{"compound": "bare Mo(110)", "system": "C atom (bonded to 3 C and Ru; one of 2 alike) of intact adsorbed tricarbonyl(2,3-dimethylbutadiene)ruthenium, coverage 0.89 per nm²", "method": "r2SCAN on r2SCAN+rVV10 geometries", "remark": "at best metastable, as a reacted form is lower; a charge-transfer final state, so the main line may lie higher", "C Bader charge (core-hole state, incl. hole charge) [e]": -1.20, "extra electrons in the adsorbate's Bader volumes with the core hole relative to the ground state (overestimate of charge transfer)": 0.82}
{"compound": "amorphous TiO2 with 4.1 OH per nm²", "system": "reaction Ru(tmm)(CO)3 → Ru(tmm)(CO)2* + CO (Ru(tmm)(CO)3 = tricarbonyl(trimethylenemethane)ruthenium) at a full inhibitor layer of (dimethylamino)trimethylsilane (bound by SiMe3(NMe2) + H* → SiC3H9* + C2H7N; 3.4 per nm²), less one molecule per cell,, 1.46 nm² cell", "method": "r2SCAN+rVV10", "remark": "not checked against measurements; one patch of a glass that a learned potential made", "saddle-point energy relative to the isolated reactants [eV]": 1.11, "activation barrier from the adsorbed state [eV]": 1.71, "change in transition-state energy due to the inhibitor (inhibited − uninhibited, most favorable site on each) [eV]": 0.13, "energy of the adsorbed products relative to the separated reactants [eV]": 0.64, "reaction energy between isolated reactants and isolated products [eV]": 0.88}
{"compound": "three-Hf-backed O dangling-bond trap near the amorphous HfO₂/single-layer MoS₂ interface", "system": "2.0 Å into the amorphous HfO2 from interface 1, Fermi level at the VBM of monolayer MoS2, against H2 molecules", "method": "HISS", "remark": "one site in one model; the carrier is trapped on other atoms nearby; not checked against measurements", "defect formation energy from the H-passivated site, charge state 0 [eV]": 2.41}
{"compound": "gas-phase dissociation ZnMe(iBu) → ZnMe + iBu", "method": "PBE0-D3(BJ)//ωB97X-D3(BJ)", "remark": "not checked against measurements", "bond dissociation energy at 0 K [eV]": 2.85}
{"compound": "an O vacancy holding one H in amorphous In-Ga-Zn oxide (In:Ga:Zn = 1:4:1)", "system": "mean over sites, Fermi level at the conduction band minimum, against ½O2 and ½H2", "method": "HSE06 (relaxed in HSE06)", "remark": "a learned potential made the glass; not checked against measurements", "ΔEf (charge +1) [eV]": 3.63}
{"compound": "3C-SiC", "system": "oxygen at the carbon position, 3C polytype, charge +1, spin 1/2, about Td symmetry, nucleus: C with 4 Si at 1.88 to 1.89 Å, 3.5 Å from the atom with the most spin, mean of 12 alike", "method": "r2SCAN on HSE06 geometries", "remark": "the cell is far too small for this state; in a test radical the isotropic part was over 25% off the all-electron value", "¹³C Fermi contact term a [MHz]": 1.37, "dipolar part of the ¹³C hyperfine interaction, (A∥ − A_iso)/2 [MHz]": -0.02}
{"compound": "SiO₂ on fully strained Si₀.₇₅Ge₀.₂₅(001) (a∥ = a_Si)", "system": "Si dangling bond (backed by two Si and one Ge, a centre of the Pb family) near the interface, 0.9 Å into the Si0.75Ge0.25 from interface 1, total charge 0, reaction: Si-H + H2O → Si-OH + H2", "method": "HSE06 + transition-state theory with a kT/h prefactor", "remark": "one path at one site in one model; an end point may not be fully relaxed; the reactants have a lower arrangement; not checked against measurements", "log10(k_forward [s⁻¹]), ZPE included, at 125 °C": -3.0, "log10(k_forward [s⁻¹]), ZPE included, at 400 °C": 3.7}
{"compound": "reaction Ta((CH3)3CN)(N(CH3)2)3(g) + 2 SiH4(g) → TaSi2(s) + CH3C(CH2)CH3(g) + 2 CH3NCH2(g) + 2 HCN(g) + 15/2 H2(g)", "method": "r2SCAN+rVV10//rev-vdW-DF2", "remark": "this method missed its lab check, putting depositions too far uphill", "reaction energy without zero-point or thermal corrections [eV]": 7.17, "ΔG at 200 °C with each gas at 1 bar [eV]": -0.13, "ΔG at 300 °C with each gas at 1 bar [eV]": -1.40, "ΔG at 400 °C with each gas at 1 bar [eV]": -2.68}
{"compound": "Co at the (11-23)[1-100] symmetric tilt grain boundary of hcp Ru", "system": "substitutional at the most compressed Ru site, one solute per 0.83 nm²", "method": "DFT-r2SCAN", "remark": "this method missed its lab check", "solute segregation energy, referenced to a substitutional site in bulk Ru (negative values favour segregation) [eV]": -0.17}
{"compound": "interstitial O in amorphous In-Zn-O with an In/Zn atomic ratio of 1/3", "system": "charge -2, as an oxide ion, with O bonded to Zn at 2.01 Å, In at 2.12 Å, In at 2.14 Å, Zn at 2.46 Å", "method": "DFT-r2SCAN", "remark": "a learned potential made the glass", "highest harmonic LVM wavenumber of the defect in a rigid host [cm^-1]": 530, "Bader charge q_Bader of that O [e]": -1.29}
{"compound": "the gas-phase dissociative ionization e⁻ + AlClI → AlI⁺ + Cl + 2 e⁻", "method": "CCSD(T)//ωB97X-D3(BJ)", "remark": "not checked against measurements", "thermodynamic threshold energy at 0 K [eV]": 11.77}
{"compound": "hydroxylated m-HfO₂(001) with 7.6 bridging OH/nm²", "system": "band of the O-H stretch of hydrogen-bonded OH bonded to two Hf (the lower in wavenumber of 2 such; one mode per cell) at the reacting site after the step O-H* + HfCl4 → O-HfCl3* + HCl, lateral cell size 1.1 nm²", "method": "r2SCAN+rVV10", "remark": "such values missed their lab check in r2SCAN+rVV10; the product may have lower forms; rough for a hydrogen-bonded group", "ν_anh (Morse estimate) [cm^-1]": 2737}
{"compound": "(2,4-dimethylpentadienyl)(ethylcyclopentadienyl)ruthenium adsorbed on Si(100)-(2×1), with one Cl on each dimer atom", "system": "coverage 0.85 per nm², intact", "method": "r2SCAN+rVV10", "remark": "the gap nearly closes, so it's sensitive to the cell and method", "q_ads (Bader, net) [e]": 0.05, "adsorption-induced change in vacuum level, ΔE_vac [eV]": -0.47}
{"compound": "SiCl4 adsorbed on amorphous Si3N4 with 4.3 NH2 and 4.3 NH per nm²", "system": "coverage 0.86 per nm², intact", "method": "RPA@PBEsol//r2SCAN+rVV10", "remark": "not checked against measurements; one small patch, and a learned potential made the glass; the surface is metastable, as it has a lower form; a bond of the surface opens", "adsorption energy (negative if bound) [eV]": -0.66}
{"compound": "the reaction Ti(CH3)2* → Ti(CH2)(CH3)* + H* on Si-terminated C49-TiSi2(021) (axes a < c < b)", "method": "harmonic transition-state theory on RPBE//rev-vdW-DF2", "remark": "a bond is so stretched that an adsorbate may be little more than its pieces; the barrier may be far too high, as the path may not begin at the reactant's lowest pose", "log10 of the rate constant of the forward reaction in s⁻¹ at 200 °C": 5.9, "log10 of the rate constant of the forward reaction in s⁻¹ at 300 °C": 7.1, "log10 of the rate constant of the forward reaction in s⁻¹ at 400 °C": 8.0}
{"compound": "gas-phase ion-pair formation e⁻ + AlMe(NMe2) → Al(NMe2)⁺ + CH3⁻ + e⁻", "method": "B2GP-PLYP-D3(BJ)//ωB97X-D3(BJ)", "remark": "not checked against measurements", "thermodynamic threshold energy at 0 K [eV]": 9.46}
{"compound": "near-interfacial V_O defect containing 2 added H atoms, a-Al₂O₃ on a-InGaZnO₄", "system": "a-Al₂O₃ side of interface 2, d = 2.0 Å", "method": "DFT-r2SCAN", "remark": "one site in one model; a lower structure may be missing; the passivant doesn't stay bonded at the defect; includes a wider rearrangement of the stack; an unsure charge correction; its depth differs with its charge; not checked against measurements", "DFT reaction energy of passivation against H₂ molecules, EF at mid-gap in amorphous InGaZnO₄ (negative values exothermic) [eV]": -2.10}
{"compound": "amorphous SiO2 with 4.1 OH per nm²", "system": "reaction O-H* + Ru(cymene)(chd) → O-Ru(chd)(cymene·H)* (Ru(cymene)(chd) = (1,3-cyclohexadiene)(p-cymene)ruthenium) at a full inhibitor layer of bis(dimethylamino)dimethylsilane (bound by SiMe2(NMe2)2 + H* → SiC4H12N* + C2H7N; 2.1 per nm²), less one molecule per cell,, 1.45 nm² cell", "method": "HSE06-D3(BJ)//r2SCAN+rVV10", "remark": "not checked against measurements; one patch of a glass that a learned potential made; the reference layer relaxed to a lower form; the slab has a lower form", "saddle-point energy relative to the isolated reactants [eV]": 1.13, "activation barrier from the adsorbed state [eV]": 2.16, "change in transition-state energy due to the inhibitor (inhibited − uninhibited, most favorable site on each) [eV]": 0.77, "energy of the adsorbed products relative to the separated reactants [eV]": 0.35}
{"compound": "gaseous Mn(CO)", "system": "name: carbonylmanganese", "method": "binary-encounter-Bethe (BEB) theory on Hartree-Fock orbitals with an ωB97M-V threshold", "remark": "not checked against measurements; Hartree-Fock's electronic state may differ from DFT's", "total ionization cross section at an incident electron energy of 50 eV [Å²]": 6.73, "total ionization cross section at an incident electron energy of 70 eV [Å²]": 6.82, "total ionization cross section at an incident electron energy of 100 eV [Å²]": 6.54, "total ionization cross section at an incident electron energy of 200 eV [Å²]": 5.30, "total ionization cross section at an incident electron energy of 500 eV [Å²]": 3.28, "total ionization cross section at an incident electron energy of 1000 eV [Å²]": 2.05}
{"compound": "Al(acetylacetonate)Cl₂/CoAl(110) (Al/Co-terminated)", "system": "acac: acetylacetonate", "method": "r2SCAN+rVV10//rev-vdW-DF2", "remark": "the same calculation in rev-vdW-DF2 missed its lab check on binding energies; the slab's lower magnetic state isn't used", "ΔG_ads (harmonic approximation, 200 °C, 10 Pa) [eV]": -0.96, "ΔG_ads (harmonic approximation, 300 °C, 10 Pa) [eV]": -0.64, "ΔG_ads (harmonic approximation, 400 °C, 10 Pa) [eV]": -0.31}
{"compound": "an adlayer of atomic Al on Ir(211)", "system": "1.09 nm² cell", "method": "rev-vdW-DF2", "φ (coverage 16.4 nm⁻²) [eV]": 4.73, "layer-averaged Bader charge of the adsorbates at a surface density of 16.4 nm⁻² [e]": 1.03}
{"compound": "gaseous SCl3", "system": "name: sulfur trichloride", "method": "ωB97M-V without VV10//ωB97X-D3(BJ)", "remark": "not checked against measurements", "isotropic static electronic polarizability [Å^3]": 11.7}
{"compound": "clean monoclinic ZrO₂(-111) surface", "system": "F atom (bonded to Zr of the surface) of reacted hexafluorobutadiene (split into C4F4 (on O and Zr) and 2 × F (on Zr)), 0.75 nm⁻² coverage", "method": "HSE06 ΔSCF on r2SCAN+rVV10 geometries", "remark": "its lab check passed, but had no case like this; other products may be lower", "F 1s core ionization energy (relative to the vacuum level of the surface with no adsorbate, calibrated using one experimental peak) [eV]": 688.72}
{"compound": "zb-GaN:Hf with Hf on 18.8% of cation sites and compensating cation vacancies on 6.25%", "system": "unstressed, disorder represented by a single Ga₃₆Hf₉N₄₈ quasirandom cell", "method": "r2SCAN+rVV10", "remark": "not checked against measurements", "energy difference from the wurtzite phase, E − E_wurtzite [meV per formula unit]": 49.2}
{"compound": "O interstitial in amorphous In-Ga-Zn-O (In:Ga:Zn = 1:1:2)", "system": "site whose relaxed q = 0 state is a peroxy group, bonds in Å: first O to Ga 1.89 and 1.97, second O to Zn 2.10 and In 2.14", "method": "DFT-HSE06", "remark": "a learned potential made the glass; not checked against measurements, and a related check on crystals missed; one site in one model; includes a lasting rearrangement of the glass", "charge-state transition level (0/2−) referenced to the VBM [eV]": 1.48}
{"compound": "GaN", "system": "arsenic at the gallium position, charge +1, spin 1/2, about C3v symmetry, nucleus: N with 1 As at 1.91 Å and 3 Ga at 1.99 to 2.01 Å, 3.36 Å from the atom with the most spin, mean of 3 alike", "method": "r2SCAN on HSE06 geometries", "remark": "this charge is never the stable one", "e²Qq/h (¹⁴N) [MHz]": 1.88, "net spin within the atom's Voronoi cell [electrons]": 0.107}
{"compound": "loss of neutral C₂H₄ on electron ionization of gas-phase Co(C₂H₄) to leave Co⁺ and 2 free electrons", "method": "CCSD(T)//ωB97X-D3(BJ)", "remark": "not checked against measurements; a ground state's spin is unsure", "thermodynamic threshold energy at 0 K [eV]": 8.39}
{"compound": "an N vacancy in a stack of amorphous Al2O3 between TaN(001) electrodes", "system": "4.4 Å inside the electrode from interface 1, at a site bonded to 6 Ta, 8.0×10¹³ per cm²", "method": "LAK", "remark": "one site in one model; includes a wider rearrangement of the stack; not checked against measurements", "formation energy at the metal gate Fermi level, chemical potential from N₂ molecules [eV]": -0.06}
{"compound": "amorphous In-Ga-Zn oxide (In:Ga:Zn = 4:1:1)", "system": "In atom (neighbours O at 2.09, 2.09, 2.11, 2.14 and 2.17 Å; nearest metal In at 3.14 Å; 2.36 Å from the defect) at an O vacancy (charge +1; the missing O was bonded to 3 In and 2 Zn; nearest metals In at 2.4 Å, Zn at 2.4 Å, In at 2.5 Å, Zn at 2.5 Å and In at 2.6 Å)", "method": "DFT-r2SCAN", "remark": "a learned potential made the glass; it may ionize in a larger cell; this form is never the stable one in HSE06", "s-orbital spin population in the atom's PAW sphere [electrons]": 0.003, "p contribution to the atom's net spin in its projector augmented-wave (PAW) sphere [electrons]": 0.001, "nd↑ − nd↓ in the atom's PAW sphere [electrons]": 0.001}
{"compound": "gas-phase reaction Rh(EtCp)(chd) → Rh(EtCp) + chd", "system": "chd: 1,3-cyclohexadiene", "method": "a collision-limit estimate on CCSD(T)//PBE0-D3(BJ) with Lindemann falloff", "remark": "not checked against measurements; the products need a change of spin", "log10 of the upper limit to the rate constant in s⁻¹ at 300 °C in 100 Pa of N₂": -11.8}
{"compound": "hafnon (HfSiO₄)", "system": "nitrogen at the oxygen position, charge 0, spin 1/2, about Cs symmetry, nucleus: O with 1 Si at 1.63 Å and 2 Hf at 2.11 to 2.28 Å, 2.82 Å from the atom with the most spin, mean of 2 alike", "method": "DFT-HSE06", "remark": "the sign means little, as η is near 1", "quadrupolar coupling constant χ of oxygen-17 [MHz]": 2.75, "asymmetry of the EFG tensor": 0.99}
{"compound": "amorphous gallium-zinc oxide (2:1 Ga:Zn)", "system": "Ga atom (with a share of the trapped electrons; neighbours O at 1.84, 1.93 and 1.99 Å; nearest metal Ga at 2.61 Å; 1.45 Å from the defect) at an O vacancy (charge 0; the missing O was bonded to 3 Ga; nearest metals Ga at 1.4 Å, Ga at 1.6 Å, Ga at 2.3 Å, Ga at 3.4 Å and Zn at 3.4 Å)", "method": "LAK ΔSCF on r2SCAN geometries", "remark": "not checked against measurements; a learned potential made the glass", "core-electron binding energy shift ΔCEBE of Ga 2p from the Ga mean in the defect-free film [eV]": -0.32}